A pair made of a zirconium substitutional on indium and a magnesium substitutional on indium in bixbyite In2O3 in Ia-3, #206 (charge +1, spin 1/2, on the In site with 6 O at a mean 2.18 Å and the In site with 6 O at a mean 2.19 Å, about C1 symmetry, nucleus: In with 5 O at 2.09 to 2.19 Å, 2.58 Å from the atom with the most spin) was studied in PBEsol on HSE06 geometries (remark: the isotropic part lacks core polarization), where its ¹¹⁵In isotropic hyperfine constant equals -124 MHz and its b(¹¹⁵In) (A∥ = a + 2b) equals 1.28 MHz.

A pair made of a tungsten substitutional on indium and a magnesium substitutional on zinc in InGaZnO4 in P2/m, #10 (Ga and Zn ordered in rows, charge +2, spin 1/2, on the In site with 6 O at a mean 2.19 Å, about C1 symmetry, nucleus: In with 6 O at 2.13 to 2.31 Å, 3.33 Å from the atom with the most spin) was studied in r²SCAN on HSE06 geometries (remark: sensitive to the k-mesh; the isotropic part lacks core polarization), where its ¹¹⁵In isotropic hyperfine constant equals 76.4 MHz and its b(¹¹⁵In) (A∥ = a + 2b) equals 0.83 MHz.

Within hybrid DFT (HSE06), O on P's site next to Si on In's site in zinc-blende InP in F-43m (charge +1, spin 1/2, about Cs symmetry, nucleus: In with 4 P at 2.55 to 2.57 Å, 4.16 Å from the atom with the most spin, mean of 2 alike) (remark: this charge is never the stable one; the isotropic part lacks core polarization) is found to have a ¹¹⁵In isotropic hyperfine constant of 92.7 MHz and a b(¹¹⁵In) (A∥ = a + 2b) of 5.59 MHz.